First-principles data

At the r²SCAN level, Al4GaNP4 in Imm2, orthorhombic ([001] axis strained uniaxially by -1%) shows a longest center-to-vertex distance in the Ga coordination polyhedron of 2.353 Å and an average transverse strain of 0.332 %.
According to HSE06, Lu2SbO2 in I4/mmm has a density of states within about 0.2 eV of the Fermi energy of 0.094 states/eV per atom.
According to TM, Pd6SbTe2 in I4mm, tetragonal (remark: doubtful: it includes the strain energy of another functional's geometry) has a ΔE_f of -0.4 eV/atom.
According to r²SCAN+rVV10, Na2AlH5 in P4/mmm, tetragonal ((110)-plane biaxial strain: +3.6%) has an atomic volume of 12 Å3/atom.
At the PBEsol level, PbCaZnS3 in Cmcm shows a m_e* of 0.36 m_0.
According to TPSS, Cu3Au-type TiPt3 (uniaxially strained by +1% along [001], zero transverse strain) (remark: doubtful) has a density of states within about 0.2 eV of the Fermi energy of 0.478 states/eV per atom and an average v_F of 2.370 10⁵ m/s.
According to HSE06+D3(BJ), a two-dimensional structure of Ga4TeSeS2 has a calculated smallest direct gap of 2.414 eV.
According to PBEsol, Ag4TeSe2 in P1, triclinic ([100] axis strained uniaxially by +2%) has a unit cell dimension a of 6.062 Å, a b-axis lattice constant of 6.547 Å, a lattice constant c of 8.753 Å, a volumetric mass density of 7.646 g/cm³, a mean nearest-neighbour distance of 2.585 Å and a shortest bond length from Te to its first coordination sphere of 2.676 Å.
At the rev-vdW-DF2 level, TiSn2Pt2S10 in P3m1, trigonal (using the TiSn2Pt2Se10 cell parameters) (remark: doubtful: the gap is so narrow that the bands may be crossed or inverted) shows a calculated smallest direct gap of 0.185 eV.
According to LDA, Pb3Cl2Br4 in P-3m1, trigonal has a strong-absorption onset (α = 10 μm⁻¹) of 3.353 eV, a reflectivity at 589 nm of 19.63 %, a n at 589 nm of 2.591, a k (589 nm) of 0.000, a n at 193 nm of 0.769 and a k (193 nm) of 1.868.
At the HSE03 level, Eu4PdCuZn2 in P-6m2, hexagonal shows a calculated band gap of 0.0 eV.
At the GFN1-xTB (tight binding) level, TaPd7 in I4/mmm, tetragonal ((110)-plane biaxial strain: +3%) shows an atomic volume of 16 Å3/atom.
At the r²SCAN+rVV10 level, C32H22O2 in P21/c, monoclinic shows a calculated band gap of 1.8 eV.
According to SevenNet-0 (machine-learned potential), TiFe2Zn in P4/mmm (on the lattice of TiFe2Cd) (remark: doubtful: it relaxed to a cell whose proportions differ from the given one's by over 8%) has an elastic stiffness constant C11 of 68.40 GPa, an elastic stiffness constant C12 of 22.31 GPa, an elastic stiffness constant C13 of -3.76 GPa, an elastic stiffness constant C33 of -53.03 GPa and an elastic stiffness constant C44 of 14.77 GPa.
According to rSCAN, Ti7Te in Fm-3m, cubic (under 12 GPa pressure) has an atomic volume of 16 Å3/atom.
According to PBEsol+D3(BJ), BiSbSe3 in P21/m, monoclinic (remark: doubtful: it includes the strain energy of another functional's geometry) has a ΔE_f of -0.2 eV/atom.
According to SevenNet-l3i5 (machine-learned potential), GdAgO2 in P63/mmc has a shear modulus (VRH average) of 26.51 GPa, a VRH Young's modulus of 73.24 GPa, an elastic stiffness constant C11 of 148.7 GPa, an elastic stiffness constant C12 of 60.69 GPa, an elastic stiffness constant C13 of 74.30 GPa and an elastic stiffness constant C33 of 236.2 GPa.
At the EAM (force field) level, Mo5Pd in P4/mmm shows an atomic volume of 16 Å3/atom.
At the PBEsol level, Pt2PdSi2 in P4/mbm, tetragonal shows a density of states within about 0.2 eV of the Fermi energy of 0.138 states/eV per atom.
According to r²SCAN+D3(BJ), TaTi2Se6 in C2/m, monoclinic has a volumetric mass density of 6.157 g/cm³, a mean nearest-neighbour distance of 2.551 Å, a unit cell dimension a of 16.17 Å, a b-axis lattice constant of 3.519 Å, a lattice constant c of 7.489 Å and a β (conventional cell) of 108.1 deg.
At the r²SCAN level, LaCr2Si2 in I4/mmm, tetragonal (uniaxially strained by +1.6% along [110], zero transverse strain) shows a calculated band gap of 0.0 eV.
At the r²SCAN level, MnCo4Ga3 in P4/mmm, tetragonal (remark: doubtful) shows a magnetic moment per atom of 0.6 μB per atom.
According to revTPSS, HfTiAsP in P63mc, hexagonal has a density of states within about 0.2 eV of the Fermi energy of 0.280 states/eV per atom.
According to r²SCAN, SnPbSSe in P2/m, monoclinic has an average of the 6 shortest interatomic distances from the Pb site of 3.034 Å.
At the PBEsol level, CsCl-type cobalt monosilicide in Pm-3m, cubic ([111] axis strained uniaxially by +1%) shows a density of states within about 0.2 eV of the Fermi energy of 0.901 states/eV per atom, an average v_F of 2.450 10⁵ m/s, an electron spin polarization in an energy window around E_F of -54.49 %, a maximum site-projected spin moment of 0.475 Bohr magnetons, a strain energy of 0.654 meV atom⁻¹ and a longitudinal stress in uniaxial tension (+) or compression (−) of 2.035 GPa.
At the evGW@r²SCAN level, SiC in P3m1 shows a calculated band gap of 2.8 eV. In experiments on SiC (hexagonal, P63mc), the band gap is 3.26 eV.
According to LDA, 3R-niobium disulfide ([11-20] axis strained uniaxially by +1%) has an atomic volume of 18 Å3/atom.
At the PBEsol level, Ta8Sb in I4/mmm (remark: doubtful: the cell is unstable against strain in DFT) shows an elastic stiffness constant C11 of 204.8 GPa, an elastic stiffness constant C12 of 229.2 GPa, an elastic stiffness constant C13 of 158.8 GPa, an elastic stiffness constant C33 of 267.1 GPa and an elastic stiffness constant C44 of 80.94 GPa.
At the LDA+U level, KTmS2 in R-3m, rhombohedral (remark: doubtful: the run may have ended in a false, metastable or unconverged electronic or spin state) shows a magnetic moment per atom of 0.4 μB per atom.
At the r²SCAN level, C14H12F12I2N2 in P-1 (at 2 GPa) (remark: doubtful) shows a m_e* of 7.17 m_0.
At the r²SCAN level, SrRuTeO6 in P-31m, trigonal shows a volumetric mass density of 5.250 g/cm³, a mean nearest-neighbour distance of 2.039 Å, a unit cell dimension a of 5.388 Å and a lattice constant c of 10.38 Å.
At the r²SCAN level, BaNi3Si in P4/nmm, tetragonal shows an atomic volume of 17 Å3/atom.